Formula & Space group & System & Method & Remark & Result \\
\hline
hafnium silicate & I41/amd, #141 & sodium on the silicon site (Na_Si) & r2SCAN meta-GGA & - & Bader charge on Na for defect charge state q = +3 0.87 e; Bader charge on Na for defect charge state q = +2 0.85 e; Bader charge on Na for defect charge state q = 0 0.85 e; Bader charge on Na for defect charge state q = -2 0.86 e; Bader charge on Na for defect charge state q = -3 0.84 e \\
CHCHCCHC(ads) → CHCHCCC(ads) + H(ads) on CoSi2(110) with mixed Co/Si termination & - & - & harmonic transition-state theory on r2SCAN+rVV10//rev-vdW-DF2 & the same calculation in rev-vdW-DF2 missed its lab check on barriers & log10 k_fwd (s⁻¹) at 200 °C 3.2; log10 k_fwd (s⁻¹) at 300 °C 5.0; log10 k_fwd (s⁻¹) at 400 °C 6.2; log10 of the site-normalized backward rate constant in s⁻¹ at unit coverages, 300 °C 7.4 \\